Simulation summary

compound & case & theory & remark & Em (hop into adjacent Ti vacancy) [eV] \\
\hline
Pd_Ti in a-Ti₃₅Al₁₅N₅₀ & averaged over sites & DFT (r2SCAN) & not checked against measurements; a learned potential made the glass; some hops end in hardly any well; sites were chosen for an easy hop of the host's atom & 0.64 \\